First-principles data

HISS predicts that MnFeInGa (Pmmm) has a magnetic moment per atom of 1.69 μB/atom. r2SCAN meta-GGA gives TiFe4Au (#216) (remark: doubtful) a DOS within ~0.2 eV of E_F of 0.672 states/eV per atom, a DOS spin polarization near E_F of -53.81 % and a max. atomic spin moment m_s of 2.699 μB. HSE06 hybrid DFT predicts that B3P2Sb (#115) (remark: without LO-TO splitting) has a maximum zone-center phonon frequency (no LO-TO splitting) of 783 cm^-1. DFT (PBEsol) predicts that Rb2Sb2STe2Se (#1) (remark: without LO-TO splitting) has a maximum zone-center phonon frequency (no LO-TO splitting) of 324 cm^-1. HSE06 hybrid DFT predicts that NaLiMgSe2 (#119) has a calculated density of 3.033 g cm⁻³, an average nearest-neighbor distance of 2.744 Å, an a-axis length of 4.153 Å, a cell length c of 13.47 Å and a ⟨d⟩ from the Na site to its 20 NNs of 3.806 Å. DFT (PBEsol) predicts that Sc2Zn (#139) has a resistivity ρ at 300 K of 81.6 μΩ-cm. MS2 predicts that ScAgGa2 (Fm-3m) (remark: doubtful: it includes the strain energy of another functional's geometry) has a ΔE_f of -0.36 eV per atom. DFT (PBEsol) gives Ca2RuNiGe2 (#115) a DOS within ~0.2 eV of E_F of 0.608 states/eV per atom, a G_Hill of 40.44 GPa, an isotropic Young's modulus in the Voigt–Reuss–Hill (VRH) scheme of 100.9 GPa, a C11 of 141.2 GPa, a C12 of 50.32 GPa and a C13 of 48.68 GPa.